Simulation summary

| Compound | Symmetry | System | Functional | Remark | Result |
|---|---|---|---|---|---|
| a free-standing (100) film of 6 cation layers cut from polar orthorhombic (Pca21) Hf0.5Zr0.5O2 | - | polar axis c, Hf and Zr in alternate planes, with 2 H2O taken up on each face per 26 Å² cell | r2SCAN on r2SCAN+rVV10 geometries | not checked against measurements | energy above the monoclinic bulk (space group P21/c), with H₂O referenced to the free molecule at 0 K 23.9 meV per cation |
| Ga-Zn-O in the amorphous phase (Ga:Zn at. ratio 1:1) | - | O atom (bonded to 2 Ga and 2 Zn; 3.09 Å from the defect) at an O vacancy (charge +2; the missing O was bonded to 2 Ga and 1 Zn; nearest metals Ga at 1.9 Å, Zn at 2.0 Å, Ga at 2.7 Å, Ga at 3.3 Å and Zn at 3.4 Å) | HSE06 on r2SCAN geometries | such values missed their lab check; a learned potential made the glass | NQCC C_Q for ¹⁷O -2.30 MHz |
| rhombohedral lanthanum aluminate | R3̄c, no. 167 | hydrogen-hafnium pair (Hᵢ–Hf_{Al}), in the q = 0 charge state | r2SCAN | such values missed their lab check | initial-state O 1s core-level shift (CLS) in binding energy vs. pristine bulk, mean over 2 atoms 1.8 Å from the defect centre -0.11 eV; O 1s initial-state CLS (binding-energy scale, perfect-crystal reference) of one atom at a distance of 2.2 Å from the defect centre 0.40 eV; O 1s initial-state CLS (binding-energy scale, perfect-crystal reference) of one atom at a distance of 2.3 Å from the defect centre 0.39 eV; initial-state O 1s core-level shift (CLS) in binding energy vs. pristine bulk, mean over 2 atoms 2.9 Å from the defect centre 0.01 eV; initial-state O 1s core-level shift (CLS) in binding energy vs. pristine bulk, mean over 2 atoms 3.2 Å from the defect centre -0.01 eV; initial-state O 1s core-level shift (CLS) in binding energy vs. pristine bulk, mean over 2 atoms 3.5 Å from the defect centre -0.01 eV |
| amorphous In-Ga-Zn oxide (In:Ga:Zn = 3:1:1) | - | O atom (bonded to 2 In and 2 Zn; 2.59 Å from the defect) at an O vacancy (charge 0; the missing O was bonded to 2 In and 2 Zn; nearest metals In at 1.6 Å, In at 1.8 Å, Zn at 2.3 Å, Zn at 2.5 Å and Zn at 3.2 Å) | r2SCAN | not checked against measurements; a learned potential made the glass; includes a lasting rearrangement of the glass; with the core hole its sign may differ | O 1s binding energy shift without final-state effects, relative to the O average in the defect-free film 0.37 eV; initial-state O 1s core-level shift (CLS) from the same atom's binding energy in the pristine structure 0.20 eV |
| wurtzite gallium nitride | P6₃mc, no. 186 | interstitial magnesium, in the q = +2 charge state | HSE06 (partly with r2SCAN force constants) + T-matrix | not checked against measurements; the defect's scattering is probably a little low; a charged defect's resonance can depend on the cell's size | lowest resonant phonon-scattering frequency, sharp or broad, from the scattering phase shifts 4.0 THz |
| Co at the coherent interface of Cu(111) with two sheets of h-BN | - | substituting on the most open Cu site, one solute atom per 0.66 nm², matched at 1:1 surface cells, rotated by 0°, BN strained by 0.7% and 0.7% | r2SCAN+rVV10 | not checked against measurements; an idealized interface, with no sites tried inside the BN | impurity segregation energy with respect to the substitutional position in bulk Cu (negative = attractive) 0.18 eV |
| silicon nitride wet-etch step in which aqueous F⁻ with NH₄⁺ breaks the Si-N bond of the model cluster Si(NHSiH₃)(OH)₂-NHSiH₃ | - | with 3 extra water molecules treated explicitly, 1 mol L⁻¹ preassembled etchant, via an associative pathway | ωB97M-V/SMD//B3LYP-D4 | this method missed its lab check | Gibbs energy ΔG of the post-reactive complex relative to the reactants at infinite separation (25 °C) -5.3 kJ/mol |
| Mo | Im-3m | Ru-N pair (Ru on Mo's site and interstitial N), 108-site supercell, 1.93 Å apart, sharing no host neighbours, N beside 5 Mo | RPBE on rescaled r2SCAN geometries | not checked against measurements; the interaction reaches far, so further shells and periodic images may matter | Eb (positive if bound) 0.194 eV |
| gas-phase ligand-exchange reaction AlH₂(CH₃) + SiH₄ → AlH₃ + SiH₃CH₃ | - | - | ωB97X-D3(BJ) | - | entropy of reaction at 298 K and 1 bar -12.5 J/(mol K); reaction zero-point energy change ΔE_ZPE 1.1 kJ/mol |
| H-covered Si(001)-(2×1) with rebonded SB step edges, apart from the reacting sites | - | reaction C2H4(g) → C2H4* (addition to dangling bonds; one C atom bonds to each site) at the two atoms of the upper terrace's last dimer (bare Si and bare Si), in-plane supercell area 4.73 nm² | HSE06-D3(BJ)//r2SCAN+rVV10 with a CCSD(T) cluster correction | not checked against measurements | reactant adsorption energy (negative if bound) -0.26 eV; reaction energy from separated reactants to product -2.18 eV |
| gas-phase abstraction MoO2(acac)2 + CH3 → MoO2(CH3C(O)CHC(CH2)O)(acac) + CH4 | - | acac: acetylacetonate | PBE0-D3(BJ)//ωB97X-D3(BJ) | the same calculation in ωB97M-V missed its lab check on activation energies | enthalpy of activation at 298 K (doublet pathway, from separated reactants) 17.5 kJ/mol |
| (010)-oriented monoclinic HfO₂ between two (001)-oriented TiN electrodes | - | O atom (bonded to 1 Al at 1.84 Å and 2 Hf at 2.07 to 2.19 Å; bonded to the added Al; 2.2 Å into the monoclinic HfO2(010) from the electrode's outer plane) at Al on Ti's site (0.4 Å outside the electrode's outer plane) in a stack | LAK ΔSCF on r2SCAN geometries | atoms' shifts narrowly missed their lab check; one small model of the interface; the stack has a lower, rebuilt form | O 1s BE shift vs. the same atom without the defect 0.39 eV |
| low-cristobalite SiO₂(101) with 4.9 single silanol groups per square nanometre | - | reaction O-Ti(C5H5)(NMe2)2* + O3 → O-Ti(NMe2)2(C5H5O3)* (oxidant's insertion; following O-H* + TiCp(NMe2)3 → O-Ti(C5H5)(NMe2)2* + HNMe2; the grafted Ti is bonded to one O of the surface), in-plane supercell area 1.63 nm² | HSE06-D3(BJ)//r2SCAN+rVV10 | not checked against measurements; an electron probably moves on adsorption; the surface has already gained unpaired spins | reactant adsorption energy (negative if bound) -0.99 eV |
| acid dissociation [Pt(C₃H₄N₂)(H₂O)₃]²⁺ ⇌ [Pt(C₃H₄N₂)(OH)(H₂O)₂]⁺ + H⁺ in water | - | ligand, in any protonation state: pyrazole | r2SCAN-D4/SMD//B3LYP-D4 with 12 explicit outer waters | the same calculation in ωB97M-V/SMD missed its lab check; the method's mean absolute error on like measurements is 2.6 log units | pKa value at 25 °C 2.8 |
| monoclinic hafnium oxide | P2₁/c, no. 14 | tin-carbon pair (Sn_{Hf}–C_{O}), O site with Hf coordination number 3 and average bond distance 2.08 Å, supercell moment 1 μB for charge +3, 0 μB for charge +2 | HISS | it has rearranged away from the named sites; one charge is never the lowest (negative U); this method missed its lab check | ε(3+/2+) − Ev 2.63 eV; Ec − ε(3+/2+) 3.95 eV |
| V_O–F pair near the Al₂O₃/GaN(0001) heterointerface | - | Al₂O₃/GaN interface #1 (Ga-polar, (0001)), 1.1 Å on the amorphous Al₂O₃ side | HSE06 | one site in one model; not checked against measurements | binding energy Eb referenced to an isolated F atom, positive for a bound state, with the defect charge unchanged at 0 5.27 eV |